DFT results

MnIn6Cl8 (R-3, #148) | r2SCAN+U+rVV10 shifted to the HSE06 gap | ordinary refractive index at 589 nm 2.37 | refractive index along the c axis at 589 nm 2.52
K3LiPd2O6 (C2/m, #12) | r2SCAN shifted to the HSE06 gap | refractive index at 589 nm normal to the ab plane 2.23 | refractive index at 589 nm for light polarized along a 2.60 | b-axis refractive index at 589 nm 2.60
BaAl2P2 (P21/c, #14) | r2SCAN shifted to the HSE06 gap | refractive index at 589 nm nearly parallel to a* 3.57 | principal refractive index at 589 nm (axis inclined 6° to c) 3.83 | b-axis refractive index at 589 nm 3.93
CsTlCrO4 (P21/m, #11) | r2SCAN shifted to the HSE06 gap | principal refractive index at 589 nm (axis inclined 31° to c) 2.05 | refractive index at 589 nm in a direction 18° from the a axis 2.16 | b-axis refractive index at 589 nm 2.18
C12H24INaO6 (R-3, #148) | r2SCAN+rVV10 shifted to the HSE06 gap | ordinary refractive index at 589 nm 1.63 | refractive index along the c axis at 589 nm 1.64
Cs2AgICl6 (I4/mmm, #139) | r2SCAN+rVV10 shifted to the HSE06 gap | ordinary refractive index at 589 nm 0.06 | refractive index along the c axis at 589 nm 2.47
Cu2RhTeO6 (P-1, #2) | r2SCAN shifted to the HSE06 gap | refractive index at 589 nm in a direction 23° from the a axis 2.15 | refractive index at 589 nm in a direction 28° from the b axis 2.42 | principal refractive index at 589 nm (axis inclined 27° to c) 2.70
ordered SnSe0.25S0.75 (Pmn21, #31) | r2SCAN+rVV10 shifted to the HSE06 gap | refractive index at 589 nm for light polarized along a 5.19 | b-axis refractive index at 589 nm 3.78 | refractive index along the c axis at 589 nm 4.59